1. hexagonal P4 Si3 in P6_3, no. 173: PET-OMat-S (machine-learned potential) energy of formation 0.05 eV/atom
2. monoclinic Ge1 Si7 Ta2 W2 in Pm, no. 6: MACE-MPA-0 (machine-learned potential) energy of formation -0.33 eV/atom
3. TaW2MoP4 in Amm2: BLYP (remark: doubtful: it includes the strain energy of another functional's geometry) energy of formation -0.41 eV/atom
4. Mg2RuO4 in Cmce: revPBE (remark: doubtful: it includes the strain energy of another functional's geometry) energy of formation -1.51 eV/atom
5. orthorhombic ordered GaAs0.5Sb0.5 in Ima2, no. 46: LDA (remark: doubtful: it includes the strain energy of another functional's geometry) energy of formation -0.17 eV/atom
6. InAuO in P-42m: r2SCAN energy of formation -0.23 eV/atom
7. trigonal O8 Si3 Ti1 in P-3m1, no. 164, P3m1 order with 20% unlike pairs: PBE (remark: doubtful: it includes the strain energy of another functional's geometry) energy of formation -2.75 eV/atom
8. rhombohedral Mg1 Se1 Sn1 Te1 in R3m, no. 160: LDA energy of formation -0.37 eV/atom
9. rhombohedral Al3 Co2 Ni2 in R-3m, no. 166: PBE (remark: doubtful: it includes the strain energy of another functional's geometry) energy of formation -0.10 eV/atom
10. Ti3TaNb2C6 in P-6m2: optB88-vdW (remark: doubtful: it includes the strain energy of another functional's geometry) energy of formation -0.13 eV/atom
11. antiperovskite Ca3PbO in Pm-3m, no. 221: PBEsol energy of formation -1.63 eV/atom
12. rhombohedral Mn1 S3 Sn1 in R3m, no. 160: rev-vdW-DF2 energy of formation -0.55 eV/atom
13. rhombohedral Fe1 Ni1 Si4 in R-3m, no. 166: PET-OMat-S (machine-learned potential) energy of formation -0.35 eV/atom
14. orthorhombic O6 Pb2 Ti1 Zr1 in Amm2, no. 38: revTPSS (remark: doubtful: it includes the strain energy of another functional's geometry) energy of formation -2.39 eV/atom
15. CuPt-ordered In0.5Al0.5P: revPBE (remark: doubtful: it includes the strain energy of another functional's geometry) energy of formation -0.40 eV/atom
16. cubic Ca1 Cd1 Pt2 in Fm-3m, no. 225: AM05 energy of formation -0.45 eV/atom
17. YInGa2Al2N6 in Cm: MACE-MPA-0 (machine-learned potential) energy of formation -0.78 eV/atom
18. cubic Au3 La1 in Fm-3m, no. 225: PET-MAD-S 1.6 (machine-learned potential) energy of formation -0.67 eV/atom
19. rhombohedral C3 Hf2 Si3 Sn2 in R3m, no. 160: r2SCAN energy of formation 0.25 eV/atom
20. MgCdGe2O6 in R3: PBE energy of formation -1.77 eV/atom
21. tetragonal Cd1 S4 Sc2 in I-4, no. 82: PET-MAD-S 1.6 (machine-learned potential) energy of formation -1.59 eV/atom
22. tetragonal As1 Nb1 Si1 in P4/nmm, no. 129: PBEsol energy of formation -0.69 eV/atom
23. LaScO3 in I4/mcm: PBEsol energy of formation -3.58 eV/atom
24. hexagonal Ca1 Cu1 Mg1 S3 in P-62c, no. 190: PBE energy of formation -1.02 eV/atom
25. orthorhombic Fe4 Sc3 Si4 in Immm, no. 71: PBE energy of formation -0.63 eV/atom
26. monoclinic Fe2 Ni1 Pt1 in P2/m, no. 10: PBE energy of formation -0.08 eV/atom
27. NiCo2Sn2 in P3m1: LDA energy of formation -0.11 eV/atom
28. orthorhombic Nb1 Rb1 S3 in Amm2, no. 38: r2SCAN (remark: doubtful: it includes the strain energy of another functional's geometry) energy of formation -1.22 eV/atom
29. monoclinic Ge2 Hf1 Nb1 Si2 in C2, no. 5: PBE energy of formation -0.43 eV/atom
30. tetragonal Ge2 O6 Sn1 Ti1 in P4mm, no. 99: r2SCAN (remark: doubtful: it includes the strain energy of another functional's geometry) energy of formation -1.77 eV/atom
31. cubic Cr4 Fe1 Ni1 S8 in F-43m, no. 216: MACE-MPA-0 (machine-learned potential) (remark: not the ground state) energy of formation -0.60 eV/atom
32. cubic B1 Co2 Cr4 in Fd-3m, no. 227: PBE energy of formation 0.08 eV/atom